Calculated properties

## Ge₃N₈Si₂Sn in Pm, -1% [100] uniaxial strain
MACE-MPA-0 (machine-learned potential) results
ΔE vs. the undeformed cell: 0.665 meV/atom
applied uniaxial stress (σ > 0 for tension): -1.714 GPa

## FeMnNiPt in Pmmm
LDA results
longest Pt–X distance (X = first-shell neighbor): 2.562 angstrom